Simulation summary

Si(001) 2x1 (rest of the surface covered with Cl), reaction SiHCl3(g) → SiCl3* + H* (dissociative adsorption) at the two atoms of one dimer (bare Si and bare Si), computational cell spanning 2.36 nm^2 / r²SCAN+rVV10 / Si-Si distance at the transition state (a bond that the reaction forms): 2.97 Å / TS bond length of the new H-Si bond: 1.62 Å / saddle-point distance R(Si···H) of the bond broken in the reaction: 1.67 Å